Compound, System, Method, Remark, Shortest bond length Hf-N [Å], Longest bond length Hf-N [Å], Bond length Hf-C [Å], Shortest bond length Hf-W (to the surface) [Å], Longest bond length Hf-W (to the surface) [Å], Height above the adsorbate-free surface's top heavy atom [Å]
pristine W(110), "Hf atom (bonded to 3 N and C, and to 3 W of the surface) of intact adsorbed HfCp(NMe2)3, adsorbed at an areal density of 0.88/nm²", r²SCAN+rVV10, "partly dissociated, with a bond stretched by over 18%", 2.05, 2.26, 2.88, 3.02, 3.23, 2.5